DFT results

At the r2SCAN meta-GGA level, HfNi2Al5 (No. 139) (under biaxial strain of -4.5% in the (001) plane, other dimensions fixed) shows a density of states within about 0.2 eV of the Fermi level of 0.244 states/eV per atom, an energy relative to the unstrained cell of 66.09 meV/atom and a mean in-plane stress, positive in tension of -18.23 GPa.
According to PBEsol+SOC, AmAs (No. 166) (remark: not the ground state) has a magnetic moment of 0.0 μB/atom.
At the SOGGA level, TaMoNiAl (F-43m) shows a lowest optical phonon at the zone centre (negative if imaginary) of 167.6 cm⁻¹.
At the MEAM (force field) level, Fe5CoNi (R3m) (+1.5% biaxial strain in the (10-10) plane) shows an energy relative to the unstrained cell of 3.789 meV/atom and a mean in-plane stress, positive in tension of 3.259 GPa.
At the r2SCAN meta-GGA level, Hg2BeSeTe2 (No. 156) shows a formation energy of -0.2 eV/atom.
According to PET-OMat-S (machine-learned potential), Rb4Mg2SnSi (Amm2) (remark: without LO-TO splitting) has a highest zone-center phonon of 338 cm-1.
According to r2SCAN meta-GGA, CoIn2 (No. 225) (with the lattice vectors of PdIn2) has a mean distance to the nearest neighbour of 2.769 Å and a mean distance from the Co site to its 8 nearest neighbours of 2.769 Å.
At the HSEsol level, V2MoS2Se4 (P3m1) shows a theoretical band gap of 0.8 eV.
According to r²SCAN+D3(BJ), C8H6N2O2Te4 (P-1) has a density of states within about 0.4 eV of the Fermi level of 0.088 states/eV per atom.
At the DFT (PBEsol) level, YGa5AlN7 (R3m) shows a hole mass (harmonic mean over directions) of 1.115 m_e.
At the r2SCAN meta-GGA level, ordered Zr0.5Hf0.5O2 (No. 166) shows a density of 8.541 g/cm³, a mean distance to the nearest neighbour of 2.183 Å, a lattice constant a of 3.580 Å, a lattice constant c of 17.54 Å and a mean distance from the Hf site to its 8 nearest neighbours of 2.184 Å.
At the HSE06+D3 level, C8H26Al2N4 (P-1) (-1% biaxial strain in the (001) plane) shows a volume of 8 Å³/atom.
According to r2SCAN meta-GGA, ordered La2PtPdAs1.5P0.5 (No. 5) has a theoretical band gap of 0.0 eV.
At the r2SCAN meta-GGA level, Ti4N3 (No. 139) shows a volume of 11 Å³/atom.
According to DFT (PBEsol), BaRuCoO6 (No. 162) has a theoretical band gap of 0.0 eV.
At the MEAM (force field) level, CrNi5 (No. 123) shows an elastic constant C44 of 117.1 GPa, a Poisson's ratio (Hill average) of 0.307, a longitudinal speed of sound in a polycrystal of 5.845 km/s, a transverse speed of sound in a polycrystal of 3.086 km/s and an elastic Debye temperature of 460.5 K.
At the MACE-MPA-0 (machine-learned potential) level, Zr5Cu3 (No. 123) shows a volume of 19 Å³/atom.
At the AM05 level, Hf5Cd4Al (No. 123) ((001) biaxial strain, ε = +1.5%) shows a theoretical band gap of 0.0 eV.
At the DFT (PBEsol) level, Cd2Al2SiGeO8F2 (C2) (-2.4% uniaxial strain along [010]) shows a volume of 11 Å³/atom.
According to mBEEF, ZrMoSi2C4 (No. 156) has a volume of 12 Å³/atom.
According to TASK, Ga6As3P2Sb (No. 8) has a median energy of the optical transitions of 4.237 eV.
According to evGW0@r²SCAN, ordered Hf0.75Ti0.25O2 (No. 65) has a theoretical smallest direct gap of 3.663 eV.
At the DFT (PBEsol) level, Sn7S6Se (No. 148) ((11-20) biaxial strain, ε = +2.25%) shows a lattice constant c of 10.23 Å, a density of 5.314 g/cm³, a mean distance to the nearest neighbour of 2.861 Å, a shortest distance from S to its first shell of neighbours of 2.835 Å, a longest distance from S to its first shell of neighbours of 2.965 Å and a strain normal to the (11-20) plane of -2.086 %.
At the HSE06 hybrid DFT level, In3AuAl3Ge2 (No. 189) shows a volume of 20 Å³/atom.
According to MACE-MPA-0 (machine-learned potential), chromium ditelluride (No. 58) (remark: not the ground state) has a volume of 26 Å³/atom.
At the HSE06 hybrid DFT level, CuZn2AlTe4 (Ama2) shows a density of 5.364 g/cm³, a mean distance to the nearest neighbour of 2.598 Å, a lattice constant a of 8.610 Å, a lattice constant b of 8.606 Å and a lattice constant c of 12.23 Å.
At the LAK level, silver aluminium sulfide (No. 160) shows an onset of strong absorption (10 per μm) of 3.300 eV, a reflectance at 589 nm of 20.99 %, a refractive index at 589 nm of 2.691, an extinction coefficient at 589 nm of 0.000, a refractive index at 193 nm of 2.938 and an extinction coefficient at 193 nm of 1.455. Experimentally, AgAlS2 (chalcopyrite, I-42d) has a refractive index of 2.3.
At the PBEsol+DMFT level, NbMoWReSe8 (No. 25) shows a largest lasting moment of a d shell in the paramagnet of 0.139 μB, a largest instantaneous moment of a d shell of 1.765 μB and a mass enhancement of the quasiparticles of 1.045.
According to r2SCAN meta-GGA, SrCaNI (No. 186) has a volume of 25 Å³/atom.
According to r2SCAN meta-GGA, La3NbO7 (Cmcm) (+2.4% shear strain between [001] and [100]) has a theoretical band gap of 3.3 eV. When unstrained La3NbO7 (phase not stated) is measured, the band gap is 3.9 eV (powder).
According to PET-MAD-S 1.6 (machine-learned potential), Zn2Pd6B (No. 225) has a shear modulus (Hill average) of 57.72 GPa, a Young's modulus (Hill average) of 153.3 GPa, an elastic constant C11 of 215.4 GPa, an elastic constant C12 of 115.6 GPa, an elastic constant C44 of 63.62 GPa and a Poisson's ratio (Hill average) of 0.328.
At the BLYP level, MgScAlHfO6 (No. 146) (with the lattice vectors of MgAlGaHfO6) (remark: doubtful) shows a hole mass (harmonic mean over directions) of 1.284 m_e.